First-principles data

Task: estimate the PET-OMAD-S (machine-learned potential) result for CdBiP (I2$_1$2$_1$2$_1$, No. 24).
Answer: formation energy per atom 0.08 eV atom⁻¹

Task: estimate the DFT (PBEsol) result for Cd$_3$PCl$_3$ (Pm, No. 6).
Answer: S-wave velocity of the polycrystalline material 1.369 km s⁻¹ and Debye temperature (elastic) 146.9 K

Q: What does DFT (LDA) give for InAuSn (I4/mmm, No. 139)?
A: The formation energy per atom is -0.07 eV atom⁻¹.

Q: What does DFT (r2SCAN) give for Ga2C (P-3m1)?
A: The formation energy per atom is 0.54 eV atom⁻¹.

Q: What does DFT (r2SCAN) give for AgAu$_2$TeSe$_3$I (Cm, No. 8) (uniaxial [001] strain of -1.5%)?
A: The minimum optical phonon frequency ω$_{min}$ at the Γ point (imaginary modes negative) is 20.71 cm-1.

Q: What does r2SCANh give for Pb2Sn2Te3Se (Cm)?
A: The theoretical energy gap is 0.83 eV.

Task: estimate the DFT (PBEsol) result for ZnSiPSb (Cc) (-1.5% biaxial strain in the (001) plane) (remark: doubtful).
Answer: ε$_s$ 15.6

Q: What does DFT (PBEsol) give for Au2In5Sn3 (P1)?
A: The V/N is 24.3 Å³/atom.

Q: What does DFT (PBEsol) give for Sr$_5$MgO$_6$ (C2/m, No. 12) (biaxial ε$_∥$ = +3%, (100) plane) (remark: doubtful: two programs disagree under PBEsol)?
A: The strain-induced change in total energy is 16.05 meV/atom.

Task: estimate the DFT (PBEsol) result for Cd$_2$Hg$_3$Zn$_3$Se$_8$ (P3m1, No. 156).
Answer: formation energy per atom -0.44 eV atom⁻¹

Q: What does GFN1-xTB (tight binding) give for GeSi4C5 (I-4m2)?
A: The bulk modulus B$_0$ is 197 GPa.

Task: estimate the DFT (r2SCAN) result for Sr$_6$AsN (C2/m, No. 12).
Answer: V/N 40.0 Å³/atom